* [Sb(C$_{6}$H$_{4}$O$_{7}$)(H$_{2}$O)$_{2}$]⁻(aq), roughly square pyramidal, singlet, ligand bound by 1 alcohol O and 2 carboxyl O; ligand, in any protonation state: citrate: B3LYP-D4/C-PCM with 12 explicit outer waters mean Sb–O(alcohol) bond length 2.010 angstrom, mean Sb–O_carboxyl distance 2.219 angstrom, average Sb–OH₂ bond length 2.367 angstrom, count of donated hydrogen bonds to outer-sphere water 3, number of solute–outer water hydrogen bonds with the solute as acceptor 5